Computed values

With rev-vdW-DF2, we obtain for the reaction CH3C(CH)NH* → CH3C(CH)N* + H* on Al/Ni-terminated NiAl(110) (remark: not checked against measurements) a reaction energy with each species adsorbed separately of 0.15 eV.

Calculations on an O atom (bonded to 2 In, 1 Ga and 1 Zn; 2.59 Å from the defect) at an O vacancy holding one H (charge -1; as H on metal; the missing O was bonded to 3 In and 1 Ga; nearest metals Ga at 1.7 Å, In at 2.4 Å, In at 2.6 Å, In at 2.9 Å and In at 3.4 Å) in amorphous phase of In-Ga-Zn-O with 3:1:1 cation stoichiometry with DFT-r2SCAN (remark: not checked against measurements; a learned potential made the glass; it may ionize in a larger cell; metals trap two of the electrons, and in HSE06 such forms are almost never as stable as charge +1; includes a lasting rearrangement of the glass; without the cell's charged background, about 0.2 eV higher per unit of positive charge; with the core hole its sign may differ) yield an initial-state O 1s binding energy relative to the average for oxygen in the defect-free film of -0.01 eV and an O 1s BE shift (initial state only, same atom, defective minus pristine) of -0.19 eV.